We ran r2SCAN meta-GGA on Ag2Au8Al3 [Cmmm] and found that its interband contribution to ε_2 at 3 eV is 6.8 and its interband contribution to ε_2 at 5 eV is 4.0. We ran r2SCAN meta-GGA on AuIrLa₂ [#166] and found that its interband contribution to ε_2 at 3 eV is 13 and its interband contribution to ε_2 at 5 eV is 6.9. When TiHf₃Sc₃N₈ [#166] is calculated with r2SCAN meta-GGA, the interband contribution to ε_2 at 0.5 eV is 0.99, the interband contribution to ε_2 at 0.75 eV is 0.28, the interband contribution to ε_2 at 1 eV is 0.18, the interband contribution to ε_2 at 1.25 eV is 1.8, the interband contribution to ε_2 at 1.5 eV is 0.89 and the interband contribution to ε_2 at 2 eV is 0.52. When Ti₂PdSe₆ [#12] is calculated with r²SCAN+rVV10, the interband contribution to ε_2 at 3 eV is 12 and the interband contribution to ε_2 at 5 eV is 6.8. We ran r2SCAN meta-GGA on Sc₂H₄S [#166] and found that its interband contribution to ε_2 at 0.5 eV is 6.4, its interband contribution to ε_2 at 0.75 eV is 4.2, its interband contribution to ε_2 at 1 eV is 5.4, its interband contribution to ε_2 at 1.25 eV is 4.7, its interband contribution to ε_2 at 1.5 eV is 4.1 and its interband contribution to ε_2 at 2 eV is 3.4. We ran r2SCAN meta-GGA on Mo₅Nb₂Ta [#139] and found that its interband contribution to ε_2 at 3 eV is 21 and its interband contribution to ε_2 at 5 eV is 19. We ran r2SCAN meta-GGA on Zr2Ni6Cu [C2/m] and found that its interband contribution to ε_2 at 0.5 eV is 101, its interband contribution to ε_2 at 0.75 eV is 69, its interband contribution to ε_2 at 1 eV is 53, its interband contribution to ε_2 at 1.25 eV is 45, its interband contribution to ε_2 at 1.5 eV is 36 and its interband contribution to ε_2 at 2 eV is 22. We ran r2SCAN meta-GGA on WNb₄Ta₂ [#2] and found that its interband contribution to ε_2 at 0.5 eV is 82, its interband contribution to ε_2 at 0.75 eV is 23, its interband contribution to ε_2 at 1 eV is 12, its interband contribution to ε_2 at 1.25 eV is 11, its interband contribution to ε_2 at 1.5 eV is 13 and its interband contribution to ε_2 at 2 eV is 18. When Au₂Ag₃Sr [#191] is calculated with r2SCAN meta-GGA, the interband contribution to ε_2 at 0.5 eV is 16, the interband contribution to ε_2 at 0.75 eV is 10, the interband contribution to ε_2 at 1 eV is 9.2, the interband contribution to ε_2 at 1.25 eV is 8.9, the interband contribution to ε_2 at 1.5 eV is 9.9 and the interband contribution to ε_2 at 2 eV is 11. When GaCu₂ [#62] is calculated with r2SCAN meta-GGA, the interband contribution to ε_2 at 0.5 eV is 43, the interband contribution to ε_2 at 0.75 eV is 18, the interband contribution to ε_2 at 1 eV is 12, the interband contribution to ε_2 at 1.25 eV is 12, the interband contribution to ε_2 at 1.5 eV is 17 and the interband contribution to ε_2 at 2 eV is 14. We ran r2SCAN meta-GGA on Ti₆Sb₂S [#189] and found that its interband contribution to ε_2 at 0.5 eV is 65, its interband contribution to ε_2 at 0.75 eV is 41, its interband contribution to ε_2 at 1 eV is 33, its interband contribution to ε_2 at 1.25 eV is 36, its interband contribution to ε_2 at 1.5 eV is 39 and its interband contribution to ε_2 at 2 eV is 20. When IrSb [P63/mmc] is calculated with r2SCAN meta-GGA, the interband contribution to ε_2 at 3 eV is 8.0 and the interband contribution to ε_2 at 5 eV is 15. We ran r²SCAN+rVV10 on Cu₅SeS₂ [#139] and found that its interband contribution to ε_2 at 0.5 eV is 19, its interband contribution to ε_2 at 0.75 eV is 4.7, its interband contribution to ε_2 at 1 eV is 1.7, its interband contribution to ε_2 at 1.25 eV is 1.1, its interband contribution to ε_2 at 1.5 eV is 1.3 and its interband contribution to ε_2 at 2 eV is 6.1. When Ga₈Mg [#139] is calculated with r2SCAN meta-GGA, the interband contribution to ε_2 at 0.5 eV is 313, the interband contribution to ε_2 at 0.75 eV is 179, the interband contribution to ε_2 at 1 eV is 97, the interband contribution to ε_2 at 1.25 eV is 61, the interband contribution to ε_2 at 1.5 eV is 46 and the interband contribution to ε_2 at 2 eV is 19. We ran r2SCAN meta-GGA on Pd₃RhSr₂Sb₄ [#115] and found that its interband contribution to ε_2 at 0.5 eV is 61, its interband contribution to ε_2 at 0.75 eV is 41, its interband contribution to ε_2 at 1 eV is 30, its interband contribution to ε_2 at 1.25 eV is 21, its interband contribution to ε_2 at 1.5 eV is 13 and its interband contribution to ε_2 at 2 eV is 8.6. When Au3In2Bi2 [C2/m] is calculated with r²SCAN+rVV10, the interband contribution to ε_2 at 0.5 eV is 139, the interband contribution to ε_2 at 0.75 eV is 92, the interband contribution to ε_2 at 1 eV is 65, the interband contribution to ε_2 at 1.25 eV is 54, the interband contribution to ε_2 at 1.5 eV is 35 and the interband contribution to ε_2 at 2 eV is 21. We ran r2SCAN meta-GGA on Rh₄CaAs₂ [#136] and found that its interband contribution to ε_2 at 0.5 eV is 47, its interband contribution to ε_2 at 0.75 eV is 36, its interband contribution to ε_2 at 1 eV is 35, its interband contribution to ε_2 at 1.25 eV is 35, its interband contribution to ε_2 at 1.5 eV is 33 and its interband contribution to ε_2 at 2 eV is 28. We ran r2SCAN meta-GGA on Cu₃MgLa₃ [#63] and found that its interband contribution to ε_2 at 3 eV is 7.3 and its interband contribution to ε_2 at 5 eV is 5.2. We ran r2SCAN meta-GGA on Cu₃Pd₂La [#65] and found that its interband contribution to ε_2 at 3 eV is 12 and its interband contribution to ε_2 at 5 eV is 6.3. When ordered Ti₅Ge₁.₅Si₁.₅ [#189] is calculated with r2SCAN meta-GGA, the interband contribution to ε_2 at 0.5 eV is 46, the interband contribution to ε_2 at 0.75 eV is 35, the interband contribution to ε_2 at 1 eV is 29, the interband contribution to ε_2 at 1.25 eV is 28, the interband contribution to ε_2 at 1.5 eV is 30 and the interband contribution to ε_2 at 2 eV is 23. When Sc₄SiPSe₂ [#10] is calculated with r2SCAN meta-GGA, the interband contribution to ε_2 at 3 eV is 9.1 and the interband contribution to ε_2 at 5 eV is 8.7. When Nb3Mn [Immm] is calculated with r2SCAN meta-GGA, the interband contribution to ε_2 at 3 eV is 17 and the interband contribution to ε_2 at 5 eV is 14. When Sn₂Ga₂Ba [#139] is calculated with r2SCAN meta-GGA, the interband contribution to ε_2 at 3 eV is 19 and the interband contribution to ε_2 at 5 eV is 4.7. When Y3Ag5Al6 [Immm] is calculated with r2SCAN meta-GGA, the interband contribution to ε_2 at 3 eV is 12 and the interband contribution to ε_2 at 5 eV is 7.8.